Computed values

DFT (PBEsol) run on VNbO4 [Cmmm], +3% biaxial strain in the (010) plane finished: cell volume per atom = 11.3 Å^3/atom
SevenNet-l3i5+D3(BJ) (machine-learned potential) run on orthorhombic strontium lead titanium oxide SrPbTi2O6 [Amm2] finished: cell volume per atom = 12.4 Å^3/atom
DFT (PBEsol) run on B3P2N, sheet finished: CBM depth below vacuum = 3.60 eV
rigid-ion Morse (force field) run on Mg2TiSn3O10 [Cm] finished: cell volume per atom = 12.6 Å^3/atom
WC run on orthorhombic Pd-Fe compound PdFe2 [Immm] finished: electronic density of states near the Fermi level (within about 0.2 eV) = 0.916 states/eV per atom, ⟨vF⟩ = 3.273 10⁵ m/s, spin polarization near the Fermi level = -67.05 %, largest local spin magnetic moment μ_spin = 2.752 μB
PW91 run on FeCoMnNi [Pmmm] finished: magnetization M = 1.12 μ_B/atom [experiment: FeCoMnNi (fcc, Fm-3m): saturation moment per atom = 0.19 μB (as-cast, not at 0 K)]
DFT (PBE) run on LaYAl2O6 [I-42m], +2.4% biaxial strain in the (001) plane, other dimensions held (remark: doubtful) finished: orientationally averaged effective hole mass (harmonic average) = 2.499 m0
HSEsol run on monoclinic SnSiN2O [Cc] finished: theoretical minimum direct energy gap = 3.660 eV
MACE-MPA-0+D3(BJ) (machine-learned potential) run on trigonal hafnium zirconium selenide Hf3Zr2Se10 [P-3m1] (remark: without LO-TO splitting) finished: highest phonon wavenumber at q = 0 (without LO–TO splitting) = 231 cm-1
GFN1-xTB (tight binding) run on Ga3Al3As5Sb [P3m1], -1% biaxial strain in the (0001) plane finished: cell volume per atom = 23.3 Å^3/atom
DFT (r2SCAN) run on trigonal SnSi2CGe2 [P3m1], biaxially strained by +1% in the (0001) plane finished: cell volume per atom = 19.8 Å^3/atom
PBE+U run on cubic gadolinium nickel antimonide Gd3Ni8Sb4 [Fm-3m] finished: magnetization M = 1.48 μ_B/atom
DFT (PBE) run on trigonal titanium(IV) sulfide [P-3m1], biaxially strained by +3% in the (0001) plane (remark: doubtful) finished: electronic density of states near the Fermi level (within about 0.2 eV) = 0.144 states/eV per atom
PET-OMat-S+D3(BJ) (machine-learned potential) run on SrGaGeH [P3m1], -1% biaxial strain in the (10-10) plane finished: strain energy = 1.271 meV/atom, direction-averaged in-plane stress σip (positive for tension) = -1.135 GPa
HSEsol run on tetragonal BaTiO3 [P4mm], +2.4% biaxial strain in the (100) plane (remark: doubtful: it includes the strain energy of another functional's geometry) finished: strain energy = 10.71 meV/atom
MACE-MPA-0 (machine-learned potential) run on tetragonal Fe-Co-Pd compound FeCoPd [I4mm] (remark: doubtful: it relaxed to a cell whose proportions differ from the given one's by over 8%) finished: lowest zone-centre optic mode frequency (negative when imaginary) = 120.9 cm-1